Calculated properties

A surface Cu atom (bonded to 9 Cu, and to S of the adsorbate; 0.1 Å above the adsorbate-free surface's top heavy atom) beside intact adsorbed PhSH on clean Cu(111) (surface coverage 1.14 nm⁻²) was studied in PBEsol ΔSCF on r2SCAN+rVV10 geometries (remark: its lab check passed, but had no case like this), where its Cu 2p3/2 binding energy (referenced to the Fermi level, calibrated to one measured line) equals 932.78 eV and its E_B(Cu 2p3/2) − E_B(substrate Cu 2p3/2) equals -0.03 eV.